With MACE-MPA-0 (machine-learned potential), we obtain for the (110) face of TiVMoCo (F-43m) (d_slab = 6.3 Å) an E_surf of 2.35 J/m^2.
With EAM (force field), we obtain for the (110) face of TaCo (Cmcm) (d_slab = 12.7 Å) an E_surf of 2.11 J/m^2.
Calculations on the (110) face of Li4UO5 (I4/m) (d_slab = 4.7 Å) with PBEsol+SOC yield an E_surf of 0.58 J/m^2.
With PBEsol, we obtain for the (100) face of In6Ga2Bi (C2/m) (d_slab = 9.6 Å) an E_surf of 0.47 J/m^2.
With r2SCAN, we obtain for the (110) face of Mg2NiAg (P4/mmm) (d_slab = 10.8 Å) an E_surf of 1.14 J/m^2.
With MACE-MPA-0 (machine-learned potential), we obtain for the (110) face of delta-LiAlO2 (d_slab = 5.5 Å) an E_surf of 1.67 J/m^2.
With HSE06, we obtain for the (10-10) face of Ba2TiMnSe6 (P-3m1) (d_slab = 18.0 Å) (remark: not the ground state; doubtful: it includes the strain energy of another functional's geometry) an E_surf of 0.19 J/m^2.
Calculations on the (110) face of Hf5NbRh4 (P4/mmm) (d_slab = 7.0 Å) with vdW-DF2 (remark: doubtful: it includes the strain energy of another functional's geometry) yield an E_surf of 1.45 J/m^2.
With r2SCAN, we obtain for the (11-20) surface of CdHg3S2Te2 (R3m) (10.9 Å film) an E_surf of 0.14 J/m^2.
Calculations on the (110) face of Pb4SnS5 (I4/m) (d_slab = 6.6 Å) with HISS (remark: doubtful: it includes the strain energy of another functional's geometry) yield an E_surf of 0.26 J/m^2.
With SevenNet-l3i5 (machine-learned potential), we obtain for the (110) face of ordered TaW0.2Mo0.8 (P4/mmm) (d_slab = 6.8 Å) an E_surf of 2.44 J/m^2.
With r2SCAN, we obtain for the (100) face of HfTi4MoN6 (C2/m) (d_slab = 9.1 Å) an E_surf of 2.62 J/m^2.
Calculations on the (110) surface of Ba5Ca (P4/mmm) (10.3 Å film) with PET-OMat-S (machine-learned potential) yield an E_surf of 0.21 J/m^2.
Calculations on the (110) face of NbSeI (F-43m) (d_slab = 9.4 Å) with HSE06 (remark: doubtful: it includes the strain energy of another functional's geometry) yield an E_surf of 0.58 J/m^2.
Calculations on the (100) face of Zr2Ta3Ge4 (P21/c) (d_slab = 13.0 Å) with MS-PBEl (remark: doubtful: it includes the strain energy of another functional's geometry) yield an E_surf of 1.72 J/m^2.
Calculations on the (100) surface of RbKCaH4 (I4mm) (4.4 Å film) with r2SCAN yield an E_surf of 0.28 J/m^2.
With HSE06, we obtain for the (110) surface of ZrAu2Ga (Fm-3m) (7.0 Å film) (remark: doubtful: it includes the strain energy of another functional's geometry) an E_surf of 1.26 J/m^2.
With r2SCAN, we obtain for the (100) face of ZrNbNO3 (P21) (d_slab = 5.0 Å) an E_surf of 1.24 J/m^2.
Calculations on the (010) face of La6BiSe5 (C2/m) (d_slab = 19.5 Å) with LDA (remark: doubtful: it includes the strain energy of another functional's geometry) yield an E_surf of 1.01 J/m^2.
With HSE06, we obtain for the (001) face of LaPd4Sn2 (P42/mnm) (d_slab = 10.6 Å) (remark: doubtful: it includes the strain energy of another functional's geometry) an E_surf of 1.30 J/m^2.
With PBEsol, we obtain for the (100) face of Pd6CuZn2 (Fmmm) (d_slab = 4.0 Å) an E_surf of 1.81 J/m^2.
With r2SCAN, we obtain for the (001) face of CsC2N5 (C2/c) (d_slab = 9.0 Å) an E_surf of 0.08 J/m^2.
Calculations on the (11-20) surface of MgPbS2 (R-3m) (5.8 Å film) with LDA (remark: doubtful: it includes the strain energy of another functional's geometry) yield an E_surf of 0.90 J/m^2.
With HSE06, we obtain for the (100) face of AgCu6 (Immm) (d_slab = 3.9 Å) (remark: doubtful: it includes the strain energy of another functional's geometry) an E_surf of 1.34 J/m^2.
Calculations on the (010) surface of Ag2GeSTe2 (Cmc21) (10.9 Å film) with TM (remark: doubtful: it includes the strain energy of another functional's geometry) yield an E_surf of 0.22 J/m^2.
With SCAN, we obtain for the (110) surface of Sr2HgAsSb (Cmc21) (8.8 Å film) (remark: doubtful: it includes the strain energy of another functional's geometry) an E_surf of 0.70 J/m^2.
With HSE06, we obtain for the (010) face of Zr2Ta2MoC5 (Imm2) (d_slab = 4.5 Å) (remark: doubtful: it includes the strain energy of another functional's geometry) an E_surf of 1.66 J/m^2.
With PET-OMat-S (machine-learned potential), we obtain for the (001) face of Hf2TiN2 (C2/m) (d_slab = 11.3 Å) an E_surf of 2.02 J/m^2.
Calculations on the (100) face of Pd5Au2Te (I4/mmm) (d_slab = 4.1 Å) with HSE06 (remark: doubtful: it includes the strain energy of another functional's geometry) yield an E_surf of 1.07 J/m^2.
Calculations on the (010) face of Li2TiO3 (C2/c) (d_slab = 4.3 Å) with rigid-ion Morse (force field) yield an E_surf of 2.24 J/m^2.
Calculations on the (001) surface of AlP (P42/mnm) (11.7 Å film) with WC (remark: doubtful: it includes the strain energy of another functional's geometry) yield an E_surf of 0.92 J/m^2.
Calculations on the (11-20) face of Ti2Ni3Cu (P-3m1) (d_slab = 8.3 Å) with PBEsol yield an E_surf of 2.04 J/m^2.